DFT results

When the tetragonal ordered Sc₀.₅Ga₀.₂₅Al₀.₂₅N(110) surface (P4/mmm) (8.7 Å film) is calculated with PBE, the conduction band minimum below the vacuum level is 3.25 eV.
When the tetragonal sodium zinc antimonide(100) surface (P4/nmm) (11.0 Å film) is calculated with LDA, the conduction band minimum below the vacuum level is 3.46 eV.
We ran PBE on the tetragonal ordered NaCl₀.₂Br₀.₈(100) surface (I4/mmm) (4.2 Å film) and found that its conduction band minimum below the vacuum level is 2.30 eV.
When the orthorhombic hafnium germanate(100) surface (Cmmm) (12.9 Å film) is calculated with PBE0@PBE, the conduction band minimum below the vacuum level is 5.73 eV.
When a (100) film of ordered In₀.₅Ga₀.₅As (about 12 Å thick ({11-20} on the underlying hexagonal axes)) is calculated with r2SCAN, the conduction band minimum below the vacuum level is 3.93 eV.
We ran PBE+D3(BJ) on the rhombohedral zinc silicon nitride(112̄0) surface (R3̄m) (5.7 Å film) and found that its conduction band minimum below the vacuum level is 4.29 eV.
When a sheet of epsilon-gallium(II) telluride (3 layers) is calculated with HSE06@PBE, the conduction band minimum below the vacuum level is 3.86 eV.
We ran SCAN on a sheet of InGaS2 (R3m) (3 layers) (remark: doubtful) and found that its conduction band minimum below the vacuum level is 5.30 eV.
When the (10-10) surface of SiO2 (R32) (4.6 Å film) is calculated with PBE, the conduction band minimum below the vacuum level is 3.40 eV. In experiments on SiO2 (amorphous), the electron affinity is 0.9 eV (300 K, approximate).
We ran RPBE on a sheet of Sc₂PCl₂I and found that its conduction band minimum below the vacuum level is 3.60 eV.
When the trigonal SnGe₂SSe₂(112̄0) surface (P3m1) (7.9 Å film) is calculated with WC, the conduction band minimum below the vacuum level is 4.02 eV.
When the tetragonal ZnBaAsF(100) surface (P4/nmm) (6.3 Å film) is calculated with PBEsol, the conduction band minimum below the vacuum level is 2.90 eV.
When the theta-aluminium oxide(001) surface (21.9 Å film) is calculated with r2SCAN+D4, the conduction band minimum below the vacuum level is 3.28 eV. As measured, Al2O3 (amorphous) has an electron affinity of 3 eV.
When the monoclinic ordered Hf₀.₅Ti₀.₅O₂(010) surface (P2₁/m) (5.8 Å film) is calculated with r2SCAN, the conduction band minimum below the vacuum level is 3.29 eV.
When the (001) surface of rock-salt CsCl (Fm-3m) (13.8 Å film) is calculated with r2SCAN+D3(BJ), the conduction band minimum below the vacuum level is 0.65 eV.
When the tetragonal Pb₃S₂Se(110) surface (I4/mmm) (12.2 Å film) is calculated with PBEsol, the conduction band minimum below the vacuum level is 3.38 eV.